Computed values

α-As2Te3 in C2/m, vanadium at the As position (6-fold site), 1 out of 12 by DSH (remark: doubtful) -> calculated largest eigenvalue gap in the neighborhood of the Fermi level 0.943 eV, calculated energy gap between occupied and unoccupied states 0.943 eV [measured: undoped As2Te3 (C2/m): band gap = 1.0 eV (298 K)]